{"formula": "Sr2Zn3As2O2", "sg": "I4/mmm", "case": "(101) surface", "xc": "r2SCAN", "surface energy [J/m2]": 0.88}
{"formula": "Ag2MgGeSe4", "sg": "I-4", "xc": "HSE06", "calculated least direct gap [eV]": 1.60, "calculated band gap with spin-orbit coupling [eV]": 1.54, "density [g/cm³]": 5.01, "energy above competing phases [meV/atom]": -5}
{"formula": "barium cobalt titanium oxide Ba16Co15TiO48", "sg": "P-1", "xc": "r2SCAN+U", "shear modulus [GPa]": 29, "Young's modulus [GPa]": 79}
{"formula": "nickel iron selenide Ni2FeSe4", "sg": "C2/m", "xc": "r2SCAN", "formation energy [eV/atom]": -0.34}
{"formula": "Ba2Bi2O5", "sg": "P21/c", "xc": "DD-r2SCANH with spin-orbit coupling", "calculated band gap [eV]": 3.49}
{"formula": "Zr3AgN", "sg": "Cmcm", "case": "(011) surface", "xc": "r2SCAN", "work function [eV]": 3.58}
{"formula": "Zn8In7BP8S8", "sg": "R3m", "xc": "B3LYP", "formation energy [eV/atom]": -0.60}
{"formula": "PdAu6Zn2 intermetallic", "sg": "P42/mnm", "xc": "r2SCAN", "formation energy [eV/atom]": -0.18}
{"formula": "Sr3(AsO4)2 (strontium arsenate)", "sg": "R-3m", "case": "(0001) face", "xc": "r2SCAN", "semilocal electron affinity [eV]": -0.17, "semilocal ionisation energy [eV]": 4.89}
{"formula": "Co10Ge3O16", "sg": "R-3m", "xc": "r2SCAN+U", "formation energy [eV/atom]": -1.50}
{"formula": "W31Ag intermetallic", "sg": "Fm-3m", "xc": "r2SCAN", "volume [Å³/atom]": 15.9}
{"formula": "thulium copper sulfide TmCuS2", "sg": "Pnma", "xc": "r2SCAN+rVV10", "remark": "4f moments left out", "magnetic moment [μB/atom]": 0.00}
{"formula": "lithium titanium niobium oxide LiTiNbO5", "sg": "Pnma", "xc": "r2SCAN", "shear modulus [GPa]": 59, "Young's modulus [GPa]": 155}
{"formula": "titanium tin oxide Ti3Sn2O10", "sg": "P-421m", "xc": "HSE06", "calculated least direct gap [eV]": 3.54}
{"formula": "W3Cr5 intermetallic", "sg": "Amm2", "case": "(111) face", "xc": "RPBE", "adsorption energy of H by RPBE [eV]": -0.75, "adsorption energy of N by RPBE [eV]": -1.89, "adsorption energy of H less that of N by RPBE [eV]": 1.14}
{"formula": "half-Heusler ScPdSb", "sg": "F-43m", "xc": "r2SCAN", "bulk modulus [GPa]": 109}
{"formula": "calcium cobalt oxide CaCo4O8", "sg": "C2/m", "xc": "r2SCAN+U", "magnetic moment [μB/atom]": 0.00}
{"formula": "La5Ga2Bi intermetallic", "sg": "I4/mcm", "case": "(103) face", "xc": "r2SCAN+rVV10", "surface energy [J/m2]": 0.97}
{"formula": "Nb3C2", "sg": "Fddd", "case": "(010) surface", "xc": "r2SCAN", "work function [eV]": 3.82}
{"formula": "Zn2Sn2AsP3", "sg": "C2", "xc": "a search for surface states (r2SCAN+rVV10)", "remark": "may differ on a face or cut of like energy", "calculated reach of empty surface states into the gap [eV]": 0.35, "calculated reach of filled surface states into the gap [eV]": 0.00, "calculated part of the gap that surface states fill [eV]": 0.35}
{"formula": "α-magnesium orthogermanate", "xc": "r2SCAN", "density [g/cm³]": 4.04, "energy above competing phases [meV/atom]": 18, "cohesive energy [eV/atom]": 5.22, "measured": "density 4.04 g/cm³ (olivine)"}
{"formula": "hafnium zirconium germanide Hf3Zr2Ge3", "sg": "P63/mcm", "xc": "r2SCAN", "adsorption energy of F by r2SCAN [eV]": -2.866}
{"formula": "yttrium rhodium oxide YRhO3", "sg": "Pnma", "case": "neutral oxygen monovacancy (V_O)", "xc": "r2SCAN", "change of the net moment by a vacancy [μB]": 0.00}
{"formula": "Sm3Cu4Sn4 intermetallic", "sg": "Immm", "xc": "r2SCAN", "formation energy [eV/atom]": -0.59}
{"formula": "MgGeO3", "sg": "R3c", "xc": "G₀W₀@r2SCAN, before the exciton", "calculated band gap by G0W0, before the exciton [eV]": 5.49}
{"formula": "Mg4Rh3Zn intermetallic", "sg": "I4/mmm", "xc": "r2SCAN", "adsorption energy of S by r2SCAN [eV]": -2.204}
{"formula": "iron boride Fe5B2", "sg": "Cmmm", "xc": "r2SCAN", "shear modulus [GPa]": 123, "Young's modulus [GPa]": 309}
{"formula": "orthorhombic lanthanum scandate", "case": "(100) face", "xc": "band alignment (HSE06, as a correction to r2SCAN+rVV10)", "limiting barrier from InP by HSE06 [eV]": 1.35, "barrier for holes from InP by HSE06 at the most stable face [eV]": 1.35, "barrier for electrons from InP by HSE06 at the most stable face [eV]": 3.09}
{"formula": "rock-salt scandium nitride", "sg": "Fm-3m", "case": "(100) face", "xc": "r2SCAN+rVV10", "surface energy [J/m2]": 1.59}
{"formula": "Zr4Pd2O", "sg": "Fd-3m", "xc": "PBEsol", "density [g/cm³]": 8.31, "energy above competing phases [meV/atom]": 4, "states at Fermi level [per eV per atom]": 1.10}
{"formula": "thallium bismuth scandium oxide TlBi16Sc15O48", "sg": "R3", "xc": "r2SCAN", "density [g/cm³]": 7.45, "energy above competing phases [meV/atom]": 30, "cohesive energy [eV/atom]": 5.39}
{"formula": "scandium aluminum germanide ScAl2Ge2", "sg": "P-3m1", "xc": "PBEsol", "formation energy [eV/atom]": -0.36}